Simulation summary

* PtCo2Ni in P4/mmm, no. 123: EAM (force field) bulk elastic modulus 198 GPa